Q: What does RPBE give for a Si dangling bond (backed by three N) near the interface of Si3N4 on the polar faces of GaN (1.0 Å into the amorphous Si3N4 from interface 2, the N face, (000-1), of GaN against Si3N4, total charge 0, reaction: Si• + H2S → Si-SH + H) (remark: one path at one site in one model; the bonds that change differ from those named; the end was held apart, and is no minimum; the path dips below its end; not checked against measurements)?
A: The energy of the final state relative to the neutral dangling bond alone and H2S in the gas is 2.54 eV.

Q: What does LC-ωPBE give for threefold-coordinated Si with back bonds to one Ge, one O and one Si near the interface of HfO2/SiO2 on Si-strained Si0.75Ge0.25(001) (0.6 Å into the Si0.75Ge0.25 from interface 1, the upper (001) face of Si0.75Ge0.25 against SiO2, total charge 0, reaction: Si• + H2S → Si-SH + H) (remark: one path at one site in one model; the released atom ends up bonded, not free; an end point may not be fully relaxed; the path dips below its end; not checked against measurements)?
A: The energy of the final state relative to the neutral dangling bond alone and H2S in the gas is 1.12 eV.